With r2SCAN, we obtain for interstitial Au in monoclinic HfO2 (P21/c) (in its lowest form at each charge) (remark: not checked against measurements) a lowest principal value of the defect elastic dipole, q = +3, Fermi energy at the valence-band maximum (expansion positive) of 11.2 eV, a second-largest principal value of the elastic dipole tensor P_ij at q = +3 with the Fermi level at the valence band edge (positive sign for expansion) of 20.1 eV and a largest principal value of the elastic dipole tensor in charge state +3 with the Fermi level at the VBM (positive for lattice expansion) of 24.1 eV. Calculations on a vacancy on the O sublattice next to a N-on-O substitution in α-aluminium oxide (R-3c, No. 167) (lowest-energy state along the hop path) with r2SCAN (remark: a rival form or path lies close; a doubtful electronic state; not checked against measurements) yield a lowest principal value of the defect elastic dipole, q = -1, Fermi energy at the valence-band maximum (expansion positive) of -3.0 eV, a second-largest principal value of the elastic dipole tensor P_ij at q = -1 with the Fermi level at the valence band edge (positive sign for expansion) of 3.2 eV and a largest principal value of the elastic dipole tensor in charge state -1 with the Fermi level at the VBM (positive for lattice expansion) of 8.5 eV. Calculations on a H interstitial defect in diamond (carbon) (minimum-energy configuration at every charge state) with HSEsol yield a minimum principal component of the elastic dipole tensor for q = 0 (positive = expansive) of 3.7 eV, an intermediate principal elastic dipole component, charge 0 (sign convention: positive = expansive) of 3.7 eV and a largest principal value of the elastic dipole tensor in charge state 0 (positive for lattice expansion) of 35.8 eV. Calculations on a H interstitial defect next to a H interstitial defect in aluminium nitride (AlN) (minimum-energy configuration at every charge state) with r2SCAN (remark: the pair may not be bound; not checked against measurements) yield a lowest principal value of the defect elastic dipole, q = +2, Fermi energy at the valence-band maximum (expansion positive) of 4.1 eV, a second-largest principal value of the elastic dipole tensor P_ij at q = +2 with the Fermi level at the valence band edge (positive sign for expansion) of 7.2 eV and a largest principal value of the elastic dipole tensor in charge state +2 with the Fermi level at the VBM (positive for lattice expansion) of 23.6 eV. Calculations on interstitial Ni in wurtzite GaN (P63mc) (in its lowest form at each charge) with HSE06 (remark: not checked against measurements) yield a minimum principal component of the elastic dipole tensor for q = 0 (positive = expansive) of 14.6 eV, an intermediate principal elastic dipole component, charge 0 (sign convention: positive = expansive) of 14.9 eV and a largest principal value of the elastic dipole tensor in charge state 0 (positive for lattice expansion) of 18.6 eV. With PBEsol, we obtain for a Ge-on-Si substitution in MnP-type nickel monosilicide (Pnma, No. 62) (remark: not checked against measurements) a lowest principal value of the force dipole tensor (positive when it dilates the crystal) of 2.8 eV, a P_2, elastic dipole tensor eigenvalue with P_1 ≤ P_2 ≤ P_3 (positive for expansion) of 3.0 eV and a highest principal component of the elastic dipole tensor, P_max (positive for expansion of the host) of 3.3 eV. Calculations on a vacancy on the O sublattice next to a Mg-on-Ga substitution in beta-gallia (minimum-energy configuration at every charge state) with r2SCAN (remark: not checked against measurements) yield a lowest principal value of the defect elastic dipole, q = +1, Fermi energy at the valence-band maximum (expansion positive) of 4.4 eV, a second-largest principal value of the elastic dipole tensor P_ij at q = +1 with the Fermi level at the valence band edge (positive sign for expansion) of 8.7 eV and a largest principal value of the elastic dipole tensor in charge state +1 with the Fermi level at the VBM (positive for lattice expansion) of 11.2 eV. With HSE06, we obtain for a vacancy on the C sublattice next to a B-on-Si substitution in 4H-carborundum (P63mc, No. 186) (minimum-energy configuration at every charge state) (remark: not checked against measurements) a lowest principal value of the defect elastic dipole, q = -1, Fermi energy at the valence-band maximum (expansion positive) of -27.3 eV, a second-largest principal value of the elastic dipole tensor P_ij at q = -1 with the Fermi level at the valence band edge (positive sign for expansion) of -6.1 eV and a largest principal value of the elastic dipole tensor in charge state -1 with the Fermi level at the VBM (positive for lattice expansion) of 4.3 eV. With DD-r2SCAN, we obtain for a Fe interstitial defect in alpha-quartz silicon dioxide (lowest-energy state along the hop path) (remark: the supercell may bias an open shell's anisotropy; not checked against measurements) a lowest principal value of the defect elastic dipole, q = +2, Fermi energy at the valence-band maximum (expansion positive) of -1.8 eV, a second-largest principal value of the elastic dipole tensor P_ij at q = +2 with the Fermi level at the valence band edge (positive sign for expansion) of -0.7 eV and a largest principal value of the elastic dipole tensor in charge state +2 with the Fermi level at the VBM (positive for lattice expansion) of 4.8 eV. With r2SCAN, we obtain for substitutional Al next to substitutional Al in elemental silicon (Si) (minimum-energy configuration at every charge state) (remark: the pair may not be bound) a lowest principal value of the defect elastic dipole, q = -2, Fermi energy at the valence-band maximum (expansion positive) of 6.3 eV, a second-largest principal value of the elastic dipole tensor P_ij at q = -2 with the Fermi level at the valence band edge (positive sign for expansion) of 6.6 eV and a largest principal value of the elastic dipole tensor in charge state -2 with the Fermi level at the VBM (positive for lattice expansion) of 6.6 eV. With r2SCAN, we obtain for an Y-on-Zr substitution in ordered Hf0.5Zr0.5O2 (Pc, No. 7) (chemically ordered alloy, most stable configuration at every charge state) (remark: not checked against measurements) a lowest principal value of the defect elastic dipole, q = -1, Fermi energy at the valence-band maximum (expansion positive) of 5.4 eV, a second-largest principal value of the elastic dipole tensor P_ij at q = -1 with the Fermi level at the valence band edge (positive sign for expansion) of 9.3 eV and a largest principal value of the elastic dipole tensor in charge state -1 with the Fermi level at the VBM (positive for lattice expansion) of 12.1 eV. Calculations on a vacancy on the Ga sublattice next to a Sn-on-In substitution in indium gallium zinc oxide (InGaZnO4) (P2/m, No. 10) (ordered-cation model, ground-state structure for each q) with HSE06 (remark: not checked against measurements) yield a lowest principal value of the defect elastic dipole, q = -2, Fermi energy at the valence-band maximum (expansion positive) of -0.6 eV, a second-largest principal value of the elastic dipole tensor P_ij at q = -2 with the Fermi level at the valence band edge (positive sign for expansion) of 5.0 eV and a largest principal value of the elastic dipole tensor in charge state -2 with the Fermi level at the VBM (positive for lattice expansion) of 10.1 eV. With r2SCAN, we obtain for a Mo-vacancy complex in iridium (Ir) (lowest-energy state along the hop path) (remark: a rival form or path lies close; the same calculation in PBEsol missed its lab check) a lowest principal value of the force dipole tensor (positive when it dilates the crystal) of -10.5 eV, a P_2, elastic dipole tensor eigenvalue with P_1 ≤ P_2 ≤ P_3 (positive for expansion) of -10.5 eV and a highest principal component of the elastic dipole tensor, P_max (positive for expansion of the host) of -10.3 eV. With HSE06, we obtain for a B interstitial defect in monoclinic zirconium oxide (P21/c, No. 14) (lowest-energy state along the hop path) (remark: a rival form or path lies close; not checked against measurements) a lowest principal value of the defect elastic dipole, q = +3, Fermi energy at the valence-band maximum (expansion positive) of -2.4 eV, a second-largest principal value of the elastic dipole tensor P_ij at q = +3 with the Fermi level at the valence band edge (positive sign for expansion) of 14.6 eV and a largest principal value of the elastic dipole tensor in charge state +3 with the Fermi level at the VBM (positive for lattice expansion) of 18.9 eV. With HSE06, we obtain for Mo on In's site in bixbyite In2O3 (Ia-3) (in its lowest form at each charge) (remark: the supercell may bias an open shell's anisotropy; not checked against measurements) a lowest principal value of the defect elastic dipole, q = +1, Fermi energy at the valence-band maximum (expansion positive) of -5.2 eV, a second-largest principal value of the elastic dipole tensor P_ij at q = +1 with the Fermi level at the valence band edge (positive sign for expansion) of -4.5 eV and a largest principal value of the elastic dipole tensor in charge state +1 with the Fermi level at the VBM (positive for lattice expansion) of -3.7 eV. Calculations on a Ni interstitial defect in zincblende Si0.5Ge0.5 (chemically ordered alloy, most stable configuration on the diffusion path) with PBEsol (remark: not checked against measurements) yield a minimum principal component of the elastic dipole tensor for q = 0 (positive = expansive) of 1.9 eV, an intermediate principal elastic dipole component, charge 0 (sign convention: positive = expansive) of 1.9 eV and a largest principal value of the elastic dipole tensor in charge state 0 (positive for lattice expansion) of 4.0 eV.